First-principles data

a-InGaZnO4 cooled at a rate of 3 × 10¹² K/s, O atom (bonded to 1 In, 2 Ga and 1 Zn; 2.87 Å from the defect) at an O vacancy holding one H (charge +1; as H on metal; the missing O was bonded to 2 In, 1 Ga and 1 Zn; nearest metals Ga at 1.6 Å, Zn at 2.0 Å, In at 2.2 Å, In at 2.6 Å and Zn at 3.3 Å) | LAK on r²SCAN geometries (remark: such values missed their lab check; a learned potential made the glass) | C_Q(¹⁷O) 1.81 MHz